| formula | space group | system | measured | functional | remark | result |
|---|---|---|---|---|---|---|
| NdPt₂SiGe | I4mm, no. 107 | - | - | r²SCAN | doubtful: the cell isn't fully relaxed | density of states within about 0.2 eV of the Fermi level 1.520 states/eV per atom; spin polarisation near the Fermi level 58.29 %; largest spin moment on one atom 3.007 μB |
| Sr6ZnIn | Cmmm | - | - | BEEF-vdW | - | density of states within about 0.2 eV of the Fermi level 0.916 states/eV per atom |
| La₅P₄Sb | C2/m, no. 12 | (001) plane strained biaxially by +0.5% | - | PBEsol | doubtful: the average over energy may be far from the value at the Fermi level itself, and can even change the other way | density of states within about 0.2 eV of the Fermi level 0.166 states/eV per atom |
| CrP2Se6 | R3 | +3% biaxial strain in the (0001) plane, other dimensions held | - | rev-vdW-DF2 | - | density of states within about 0.2 eV of the Fermi level 0.469 states/eV per atom; spin polarisation near the Fermi level 95.55 %; largest spin moment on one atom 2.407 μB; energy relative to the unstrained cell 9.896 meV/atom; mean in-plane stress, positive in tension 2.099 GPa |
| Mg3InTe4 | Cmmm | - | - | r²SCAN | - | density of states within about 0.2 eV of the Fermi level 0.176 states/eV per atom |
| AuCuAs2O2Se2 | P-4m2 | - | - | r²SCAN | - | density of states within about 0.2 eV of the Fermi level 0.109 states/eV per atom |
| full-Heusler Co₂MnGa | - | - | ordered moment = 3 μB (L21, for Mn) | LDA (VWN) | - | density of states within about 0.2 eV of the Fermi level 0.559 states/eV per atom; mean Fermi velocity 1.842 10⁵ m/s; spin polarisation near the Fermi level 79.00 %; largest spin moment on one atom 2.567 μB |
| VPd₂ | Immm, no. 71 | (010) plane strained biaxially by -1% | - | r²SCAN | - | density of states within about 0.2 eV of the Fermi level 0.783 states/eV per atom; mean Fermi velocity 4.315 10⁵ m/s; energy relative to the unstrained cell 1.479 meV/atom; mean in-plane stress, positive in tension -1.893 GPa |
| PaAsSe | P4/nmm, no. 129 | - | - | PBEsol+SOC | doubtful | density of states within about 0.2 eV of the Fermi level 1.745 states/eV per atom; largest spin moment on one atom 0.096 μB; largest orbital moment on one atom, in size 0.087 μB |
| Ba3In2Bi4 | C2/m | +1% uniaxial strain along [001] | - | r²SCAN | - | density of states within about 0.2 eV of the Fermi level 0.140 states/eV per atom; energy relative to the unstrained cell 0.275 meV/atom; uniaxial stress, positive in tension 0.294 GPa |
| KCd2Ge2As3 | R-3m | - | - | PBEsol | - | density of states within about 0.2 eV of the Fermi level 0.272 states/eV per atom |
| HfNiGe | P4/nmm | on the lattice of TaNiGe | - | MS-PBEl | - | density of states within about 0.2 eV of the Fermi level 0.513 states/eV per atom |
| Zn₂VSe₄ | I4̄, no. 82 | (001) plane strained biaxially by -1.2% | - | r²SCAN | - | density of states within about 0.2 eV of the Fermi level 0.346 states/eV per atom; spin polarisation near the Fermi level 100 %; largest spin moment on one atom 1.246 μB; energy relative to the unstrained cell 1.325 meV/atom; mean in-plane stress, positive in tension -0.650 GPa |
| CuAg3 | Pm-3m | - | - | SCAN | doubtful | density of states within about 0.2 eV of the Fermi level 0.323 states/eV per atom |
| NiGaSe2 | P-4m2 | - | - | LAK | - | density of states within about 0.2 eV of the Fermi level 0.691 states/eV per atom; mean Fermi velocity 2.801 10⁵ m/s |
| Fe₄PtPd₃ | P4/mmm, no. 123 | constrained to the Fe₄CoPd₃ lattice | - | PBEsol | - | density of states within about 0.2 eV of the Fermi level 0.660 states/eV per atom; spin polarisation near the Fermi level -55.50 %; largest spin moment on one atom 2.890 μB |